Relaxed structures from a DFT study of S on Zn's site at the perfect screw dislocation in ZnS (F-43m)

They can include metastable forms and reference structures, such as a clean host or a free molecule. Learned potentials proposed many of the starting structures, and made any amorphous part.

The defect in the dipole's cell (S289Zn287, charge -2), relaxed in r2SCAN:
576
Lattice="20.1315 -18.6379 1.9058 19.5898 18.6379 -1.9058 0 0 15.2456" pbc="T T T"
S 13.97 11.914 -0.76
Zn 13.952 9.61 -0.74
Zn 27.17 9.757 -0.702
Zn 24.967 6.638 -0.577
S 18.353 8.901 -0.566
S 24.966 8.977 -0.572
S 22.765 5.848 -0.496
Zn 18.354 6.571 -0.521
Zn 20.547 9.702 -0.513
Zn 16.134 12.759 -0.513
S 20.544 12.033 -0.429
Zn 22.734 12.833 -0.439
S 16.134 15.073 -0.301
S 22.702 15.164 -0.227
Zn 18.292 15.896 -0.196
S 1.903 -0.385 0.143
S 35.151 -0.493 0.172
Zn 4.072 0.428 0.206
Zn 37.28 0.35 0.174
Zn 25.186 -2.658 0.291
Zn 11.924 -2.747 0.406
S 8.475 -0.347 0.406
S 4.034 2.75 0.443
S 29.648 -3.443 0.504
Zn 6.22 3.535 0.618
Zn 29.651 -5.755 0.73
Zn 32.614 3.4 0.726
S 6.22 5.859 0.666
S 32.709 5.779 0.828
Zn 8.428 6.605 0.882
Zn 10.622 9.706 0.92
S 30.492 2.639 1.038
Zn 9.79 -5.761 1.14
Zn 31.868 -2.752 1.1
S 10.655 2.677 1.071
S 12.846 5.774 1.119
Zn 28.286 6.615 1.109
Zn 10.639 0.351 1.164
S 15.052 8.865 1.199
S 28.274 8.966 1.172
S 7.583 -6.54 1.321
Zn 12.865 3.442 1.276
S 26.071 5.866 1.311
Zn 15.053 6.542 1.276
Zn 17.245 9.663 1.339
Zn 23.857 9.735 1.345
S 9.808 -3.425 1.365
Zn 26.092 3.521 1.407
S 19.464 5.806 1.395
Zn 21.662 6.605 1.408
S 21.66 8.94 1.389
S 17.246 11.987 1.399
S 23.856 12.072 1.447
S 17.281 2.675 1.459
S 23.881 2.741 1.534
Zn 19.478 3.474 1.525
Zn 19.429 12.796 1.489
Zn 5.292 -2.661 1.628
S 15.13 -0.464 1.58
Zn 17.318 0.344 1.676
S 19.403 15.12 1.698
Zn 21.577 15.932 1.708
S 31.844 -0.535 1.835
S 21.735 -0.392 1.776
S 28.415 -0.319 1.83
Zn 23.934 0.407 1.755
S 19.662 -3.518 2.068
Zn 15.258 -2.771 2.083
Zn 21.855 -2.712 2.089
S 5.176 -0.355 2.098
S 38.343 -0.428 2.084
Zn 34.004 0.271 2.092
Zn 0.785 0.386 2.076
S 26.281 -3.469 2.229
Zn 19.745 -15.16 2.324
Zn 19.706 -5.845 2.292
S 13.084 -3.562 2.318
Zn 28.469 -2.562 2.291
Zn 7.343 0.451 2.314
S 17.569 -15.962 2.378
S 19.742 -12.827 2.436
Zn 21.932 -12.033 2.444
S 21.934 -9.702 2.427
S 17.514 -6.645 2.354
S 24.12 -6.583 2.357
Zn 35.997 3.423 2.407
Zn 17.516 -8.978 2.455
Zn 24.131 -8.908 2.489
Zn 26.326 -5.784 2.457
S 7.336 2.767 2.537
Zn 15.307 -12.103 2.553
S 15.323 -9.759 2.594
Zn 13.103 -5.88 2.563
S 33.829 2.617 2.55
S 28.549 -9.707 2.671
S 30.741 -6.614 2.685
Zn 31.579 6.562 2.748
S 9.538 5.812 2.821
Zn 10.893 -8.924 2.889
Zn 9.539 3.482 2.93
Zn 29.403 3.456 2.879
S 11.73 8.911 2.864
S 10.897 -6.58 2.999
Zn 32.97 -5.95 3.016
S 33.007 -3.669 3.026
S 29.371 5.837 2.993
Zn 11.742 6.584 2.995
Zn 13.939 9.663 3.083
Zn 27.172 9.753 3.095
S 13.936 11.98 3.07
S 11.811 -0.522 3.222
S 13.97 2.647 3.215
S 16.161 5.77 3.201
Zn 24.972 6.631 3.221
S 18.36 8.896 3.25
S 24.969 8.972 3.235
Zn 6.465 -5.777 3.254
S 27.169 2.764 3.316
Zn 16.169 3.439 3.344
S 22.769 5.842 3.313
Zn 18.358 6.567 3.292
Zn 20.553 9.698 3.299
Zn 16.123 12.769 3.296
Zn 8.596 -2.618 3.419
Zn 13.988 0.306 3.437
S 20.586 2.708 3.446
Zn 22.785 3.505 3.43
S 20.551 12.028 3.382
Zn 22.74 12.831 3.371
S 6.426 -3.439 3.486
Zn 35.101 -2.759 3.51
Zn 27.134 0.412 3.524
S 16.098 15.085 3.504
S 18.438 -0.427 3.613
S 22.708 15.161 3.582
Zn 18.267 15.894 3.618
S 24.956 -0.379 3.713
Zn 20.63 0.378 3.659
S 31.714 -0.585 3.929
S 16.368 -3.552 4.007
S 22.953 -3.493 4.027
Zn 18.552 -2.746 3.952
S 1.894 -0.388 3.963
Zn 37.162 0.319 4.014
Zn 4.064 0.427 4.021
Zn 25.156 -2.687 4.085
S 35.002 -0.474 4.071
S 20.866 -15.925 4.216
S 20.809 -6.616 4.211
Zn 23.007 -5.816 4.243
Zn 11.925 -2.747 4.217
S 8.479 -0.346 4.216
Zn 23.048 -15.124 4.26
Zn 20.819 -8.946 4.327
Zn 16.404 -5.878 4.256
S 29.581 -3.481 4.312
S 4.032 2.75 4.257
S 16.428 -12.87 4.439
S 23.044 -12.796 4.352
Zn 18.616 -12.08 4.35
S 18.626 -9.743 4.359
S 25.238 -9.684 4.412
S 27.422 -6.588 4.396
Zn 6.219 3.539 4.431
Zn 25.239 -12.009 4.464
Zn 14.206 -8.994 4.512
S 14.213 -6.659 4.457
Zn 29.625 -5.785 4.546
Zn 32.675 3.401 4.489
S 6.223 5.865 4.479
Zn 27.444 -8.908 4.55
S 32.689 5.771 4.628
Zn 8.431 6.619 4.695
Zn 10.629 9.742 4.737
S 11.999 -9.722 4.764
Zn 31.792 -2.782 4.782
Zn 9.791 -5.762 4.948
S 10.658 2.681 4.882
S 30.426 2.801 4.882
S 12.849 5.782 4.929
Zn 28.272 6.638 4.897
Zn 10.643 0.354 4.975
S 15.052 8.884 5.003
S 28.272 8.982 4.98
S 7.585 -6.543 5.128
Zn 12.867 3.448 5.087
S 26.067 5.876 5.125
Zn 15.053 6.557 5.084
Zn 17.249 9.67 5.146
S 9.81 -3.426 5.175
Zn 30.18 0.534 5.214
Zn 26.077 3.535 5.207
S 19.47 5.804 5.207
Zn 21.668 6.602 5.218
S 21.666 8.937 5.2
Zn 23.863 9.733 5.153
S 17.248 11.994 5.2
S 17.286 2.673 5.272
Zn 19.482 3.472 5.338
S 23.861 12.07 5.257
Zn 19.433 12.796 5.294
Zn 5.296 -2.661 5.437
S 15.132 -0.464 5.392
S 23.876 2.745 5.352
Zn 17.322 0.343 5.489
S 19.407 15.12 5.495
Zn 21.582 15.932 5.511
S 21.713 -0.396 5.601
S 28.122 -0.375 5.553
Zn 23.898 0.417 5.596
S 19.655 -3.523 5.882
Zn 15.259 -2.77 5.894
Zn 21.847 -2.716 5.905
S 5.182 -0.355 5.905
S 38.306 -0.429 5.896
Zn 0.756 0.382 5.886
S 26.261 -3.468 6.044
Zn 19.731 -15.173 6.135
Zn 19.701 -5.849 6.105
S 13.086 -3.56 6.13
Zn 28.471 -2.644 6.139
Zn 33.654 0.313 6.095
Zn 7.347 0.454 6.124
S 17.552 -15.977 6.188
S 19.737 -12.837 6.248
S 21.932 -9.707 6.24
S 17.51 -6.649 6.166
S 24.117 -6.585 6.172
Zn 35.997 3.42 6.205
Zn 21.927 -12.038 6.256
Zn 17.511 -8.983 6.266
Zn 24.13 -8.91 6.303
Zn 26.322 -5.787 6.273
S 7.338 2.771 6.347
Zn 15.299 -12.108 6.359
S 15.316 -9.765 6.405
Zn 13.104 -5.878 6.373
S 33.798 2.663 6.366
S 28.558 -9.69 6.485
S 30.747 -6.572 6.501
S 9.542 5.82 6.631
Zn 31.595 6.585 6.561
Zn 10.894 -8.918 6.695
Zn 9.541 3.488 6.74
S 11.736 8.925 6.671
S 10.898 -6.575 6.809
Zn 32.942 -5.768 6.823
S 32.881 -3.444 6.841
Zn 29.336 3.597 6.793
S 29.363 5.92 6.81
Zn 11.746 6.596 6.803
S 13.93 12.032 6.837
S 31.522 -0.329 6.916
Zn 13.935 9.708 6.871
Zn 27.173 9.758 6.91
S 11.814 -0.52 7.033
S 13.972 2.649 7.025
S 16.164 5.774 7.005
Zn 24.971 6.64 7.038
S 24.97 8.978 7.05
Zn 6.469 -5.779 7.062
S 27.157 2.789 7.136
S 22.771 5.847 7.129
Zn 18.361 6.57 7.101
S 18.362 8.9 7.057
Zn 20.556 9.699 7.108
Zn 16.126 12.789 7.093
Zn 8.599 -2.618 7.229
Zn 13.991 0.308 7.248
Zn 16.172 3.442 7.153
S 20.553 12.03 7.19
Zn 22.742 12.831 7.18
S 6.429 -3.441 7.295
Zn 35.066 -2.738 7.303
S 20.587 2.71 7.263
Zn 22.784 3.512 7.25
S 16.106 15.104 7.279
S 18.436 -0.427 7.431
Zn 27.128 0.463 7.448
S 22.71 15.161 7.388
Zn 18.278 15.9 7.411
S 24.965 -0.366 7.54
Zn 20.624 0.381 7.487
S 16.369 -3.55 7.82
S 22.956 -3.487 7.842
Zn 18.552 -2.745 7.768
S 1.899 -0.387 7.758
Zn 37.14 0.335 7.825
Zn 4.068 0.429 7.824
Zn 25.156 -2.68 7.911
S 34.96 -0.453 7.888
S 20.86 -15.927 8.027
S 20.812 -6.614 8.024
Zn 11.927 -2.745 8.029
S 8.482 -0.345 8.025
Zn 23.043 -15.123 8.071
Zn 20.82 -8.944 8.138
Zn 16.406 -5.875 8.068
Zn 23.009 -5.811 8.057
S 29.618 -3.394 8.132
S 4.033 2.752 8.066
S 16.422 -12.87 8.247
S 23.047 -12.793 8.164
Zn 18.614 -12.08 8.159
S 18.626 -9.742 8.169
S 25.25 -9.67 8.224
S 27.453 -6.55 8.21
Zn 6.22 3.542 8.24
Zn 25.243 -11.998 8.275
Zn 14.212 -8.984 8.322
S 14.215 -6.652 8.268
Zn 32.703 3.471 8.319
S 6.225 5.868 8.289
Zn 27.457 -8.879 8.362
Zn 29.663 -5.723 8.369
S 32.704 5.819 8.448
Zn 8.433 6.624 8.505
Zn 10.633 9.745 8.545
S 12.003 -9.705 8.573
Zn 31.721 -2.369 8.678
Zn 30.41 0.609 8.743
S 10.659 2.682 8.691
S 30.456 2.893 8.686
S 12.85 5.784 8.735
Zn 28.267 6.66 8.748
Zn 9.793 -5.76 8.76
Zn 10.644 0.356 8.785
S 15.05 8.892 8.788
S 28.272 8.996 8.802
S 7.586 -6.539 8.941
Zn 12.868 3.45 8.895
S 26.066 5.888 8.945
Zn 15.052 6.565 8.883
Zn 17.246 9.677 8.949
S 9.811 -3.423 8.987
Zn 26.072 3.553 9.049
S 19.469 5.808 9.019
Zn 21.666 6.607 9.032
S 21.665 8.941 9.013
Zn 23.862 9.737 8.968
S 17.246 12.002 8.998
S 17.287 2.675 9.082
S 23.859 12.073 9.07
Zn 19.433 12.8 9.1
Zn 5.299 -2.661 9.245
S 15.133 -0.462 9.205
S 23.878 2.751 9.171
Zn 19.482 3.476 9.153
S 28.291 -0.296 9.332
Zn 17.322 0.346 9.306
S 19.411 15.125 9.295
Zn 21.586 15.934 9.318
S 21.726 -0.389 9.422
Zn 23.911 0.422 9.435
S 19.661 -3.517 9.696
Zn 15.261 -2.768 9.707
Zn 21.853 -2.71 9.724
S 5.184 -0.355 9.71
S 38.333 -0.421 9.673
Zn 0.78 0.39 9.681
Zn 19.728 -15.169 9.945
Zn 19.707 -5.843 9.917
S 13.087 -3.558 9.942
S 26.29 -3.438 9.859
Zn 33.798 0.312 9.89
Zn 7.349 0.453 9.932
S 17.543 -15.966 9.996
S 17.516 -6.641 9.978
S 24.133 -6.57 9.982
Zn 28.49 -2.6 9.966
S 19.737 -12.832 10.057
Zn 21.929 -12.032 10.066
S 21.939 -9.699 10.05
Zn 17.52 -8.973 10.078
Zn 24.137 -8.898 10.113
Zn 26.34 -5.767 10.086
Zn 15.32 -12.087 10.172
S 15.325 -9.749 10.216
Zn 13.106 -5.875 10.186
S 33.819 2.665 10.175
S 7.338 2.769 10.156
S 28.562 -9.684 10.294
S 30.766 -6.569 10.307
S 31.653 -0.47 10.302
S 9.54 5.815 10.439
Zn 31.598 6.59 10.395
Zn 10.898 -8.913 10.512
S 11.735 8.913 10.479
S 10.9 -6.571 10.623
Zn 32.972 -5.787 10.641
Zn 9.541 3.484 10.55
Zn 29.36 3.573 10.65
S 29.373 5.903 10.635
Zn 11.745 6.586 10.612
S 13.95 11.983 10.647
S 32.964 -3.488 10.675
Zn 13.944 9.668 10.678
Zn 27.169 9.764 10.732
S 11.811 -0.521 10.843
S 13.97 2.649 10.834
S 16.16 5.775 10.807
Zn 6.467 -5.777 10.875
S 22.768 5.849 10.943
Zn 18.356 6.575 10.91
Zn 24.967 6.641 10.863
S 18.356 8.905 10.863
S 24.968 8.98 10.865
Zn 20.55 9.704 10.919
Zn 16.133 12.772 10.907
Zn 8.597 -2.618 11.041
S 27.172 2.794 10.953
Zn 16.168 3.444 10.96
S 20.547 12.035 11.001
Zn 22.737 12.834 10.993
S 6.426 -3.439 11.108
Zn 35.116 -2.759 11.12
Zn 13.987 0.308 11.058
S 20.589 2.714 11.076
Zn 22.786 3.514 11.072
S 16.138 15.086 11.098
S 18.445 -0.421 11.245
S 22.704 15.165 11.201
Zn 18.3 15.899 11.224
S 25.033 -0.353 11.346
Zn 20.637 0.385 11.309
Zn 27.217 0.465 11.251
S 16.372 -3.547 11.632
Zn 18.556 -2.74 11.581
S 1.91 -0.384 11.559
Zn 4.078 0.43 11.632
Zn 37.23 0.358 11.615
S 22.974 -3.476 11.654
Zn 25.176 -2.668 11.734
S 35.084 -0.461 11.65
S 20.863 -15.921 11.834
S 20.821 -6.606 11.834
Zn 11.925 -2.745 11.841
S 8.477 -0.346 11.837
Zn 16.42 -15.204 11.933
Zn 23.047 -15.119 11.88
Zn 20.827 -8.937 11.949
Zn 16.409 -5.872 11.88
Zn 23.019 -5.802 11.868
S 29.677 -3.419 11.933
S 4.035 2.752 11.874
S 23.048 -12.789 11.973
Zn 18.622 -12.072 11.972
S 18.632 -9.735 11.981
S 25.25 -9.668 12.035
S 27.455 -6.555 12.02
S 16.43 -12.859 12.061
Zn 25.244 -11.997 12.085
Zn 14.215 -8.982 12.138
S 14.217 -6.65 12.081
Zn 32.716 3.431 12.149
Zn 6.221 3.539 12.05
S 6.223 5.863 12.099
Zn 27.457 -8.883 12.173
Zn 29.664 -5.736 12.17
S 32.704 5.788 12.264
Zn 8.43 6.612 12.316
S 12.005 -9.703 12.39
Zn 10.627 9.717 12.356
Zn 30.52 0.422 12.469
S 10.656 2.678 12.502
S 30.502 2.738 12.463
S 12.848 5.774 12.546
Zn 9.792 -5.759 12.574
Zn 31.915 -2.668 12.598
Zn 10.64 0.352 12.597
Zn 28.269 6.65 12.57
S 15.054 8.867 12.601
S 28.272 8.989 12.615
Zn 12.866 3.442 12.707
Zn 15.054 6.545 12.695
S 7.584 -6.534 12.756
S 9.809 -3.423 12.799
S 19.463 5.811 12.828
S 26.068 5.875 12.758
Zn 21.66 6.61 12.844
S 21.659 8.944 12.824
Zn 17.244 9.67 12.764
Zn 23.856 9.739 12.782
S 17.246 11.995 12.819
S 17.281 2.678 12.892
Zn 26.091 3.533 12.883
S 23.854 12.075 12.883
Zn 19.43 12.799 12.916
S 15.129 -0.462 13.015
S 23.888 2.747 12.981
Zn 19.476 3.48 12.961
Zn 5.295 -2.661 13.058
S 28.365 -0.322 13.135
Zn 17.316 0.348 13.113
S 19.41 15.124 13.12
Zn 21.583 15.935 13.136
S 21.763 -0.382 13.23
Zn 23.97 0.417 13.256
S 19.668 -3.513 13.505
Zn 15.259 -2.768 13.518
Zn 21.861 -2.704 13.534
S 5.179 -0.355 13.526
S 38.376 -0.422 13.479
Zn 0.813 0.394 13.492
Zn 33.922 0.277 13.599
Zn 19.71 -5.84 13.727
S 26.312 -3.44 13.667
Zn 7.345 0.45 13.746
S 17.561 -15.953 13.811
Zn 19.742 -15.158 13.758
S 17.518 -6.641 13.789
S 24.135 -6.568 13.792
S 13.086 -3.558 13.753
Zn 28.531 -2.617 13.752
S 31.887 -0.707 13.818
Zn 35.997 3.421 13.847
S 19.744 -12.824 13.87
Zn 21.935 -12.027 13.878
S 21.941 -9.695 13.862
Zn 17.519 -8.975 13.89
Zn 24.139 -8.896 13.924
Zn 26.342 -5.765 13.895
Zn 15.315 -12.097 13.99
S 15.324 -9.756 14.029
Zn 13.105 -5.876 13.999
S 33.825 2.623 14.002
S 7.335 2.765 13.968
S 28.555 -9.699 14.104
S 30.759 -6.602 14.12
Zn 31.592 6.569 14.21
Zn 10.896 -8.915 14.329
S 9.536 5.806 14.252
S 11.732 8.894 14.293
S 10.899 -6.573 14.435
Zn 9.538 3.476 14.363
S 29.382 5.849 14.422
Zn 11.741 6.57 14.426
Zn 32.988 -5.932 14.475
S 33.033 -3.653 14.549
Zn 29.428 3.488 14.495
S 13.968 2.647 14.648
S 16.156 5.773 14.628
Zn 6.464 -5.777 14.691
S 11.809 -0.522 14.655
S 27.198 2.75 14.759
Zn 16.167 3.442 14.775
S 6.423 -3.438 14.921
Zn 35.152 -2.799 14.943
Zn 8.594 -2.619 14.855
Zn 13.985 0.307 14.871
S 20.584 2.713 14.881
Zn 22.783 3.512 14.873
S 18.439 -0.423 15.047
Zn 20.63 0.383 15.098
S 25.105 -0.347 15.156
Zn 27.385 0.417 15.155
S 16.371 -3.549 15.441
Zn 18.554 -2.742 15.388
S 22.98 -3.475 15.46
S 20.873 -15.919 15.646
S 20.82 -6.606 15.644
Zn 23.054 -15.118 15.692
Zn 16.407 -5.875 15.69
Zn 23.018 -5.8 15.677
S 23.049 -12.79 15.785
Zn 18.618 -12.075 15.784
S 18.631 -9.737 15.792
S 25.246 -9.675 15.846
Zn 20.824 -8.938 15.76
S 27.445 -6.571 15.829
S 16.43 -12.868 15.875
Zn 25.244 -12.002 15.897
Zn 14.211 -8.989 15.95
S 14.216 -6.655 15.892
Zn 27.452 -8.895 15.983
S 12.003 -9.716 16.2
